| compound | symmetry | case | method | remark | result | observed |
|---|---|---|---|---|---|---|
| CoFe | R-3m | - | DFT-PBE | - | crystal density 8.309 g/cm³; mean NN distance 2.519 Å; unit-cell edge length a 2.544 Å; unit cell dimension c 12.28 Å; d_min(Co–any atom) 2.519 Å | CoFe (wairauite, Pm-3m): density = 8.2 g/cm³ |
| PtZrTiS6 | - | sheet | DFT (LDA) | - | electron affinity 5.5 eV | - |
| SnVS3Se | P3m1 | - | DFT-PBE | - | total magnetic moment per atom 0.0 Bohr magnetons per atom | - |
| NiAg | R-3m | - | DFT-PBE | doubtful | spin polarization around the Fermi energy -58.70 % | - |